With DFT (r2SCAN), we obtain for S substituting for Ni at the coincidence interface of Pnma NiSi(010) with Ta-terminated WC-type TaN(0001) (site of lowest segregation energy, one solute atom per 1.42 nm², near-coincidence match of 5:19 surface cells, in-plane rotation 7.4°, misfit accommodated by straining TaN 3.5% and -3%) (remark: an idealized interface, with no sites tried inside the TaN) a shortest S-Ni distance from the solute of 2.21 Å, a shortest S-Ta distance from the solute of 2.38 Å, a shortest S-Si distance from the solute of 2.73 Å, a Bader charge on the S solute atom of -1.04 e and a Voronoi cell volume of the S solute of 14.4 Å^3.
Calculations on S substituting for Al at the metastable form of the coincidence interface of NiAl(110) with N-terminated wurtzite AlN(000-1) (site of lowest segregation energy, one solute atom per 0.93 nm², near-coincidence match of 8:11 surface cells, in-plane rotation 12.4°, misfit accommodated by straining AlN 3.7% and -2.7%) with DFT (r2SCAN) (remark: an idealized interface, with no sites tried inside the AlN; the clean interface may be only metastable) yield a shortest S-Ni distance from the solute of 2.16 Å, a shortest S-Al distance from the solute of 2.47 Å, a shortest S-N distance from the solute of 2.97 Å, a Bader charge on the S solute atom of -1.03 e and a Voronoi cell volume of the S solute of 12.2 Å^3.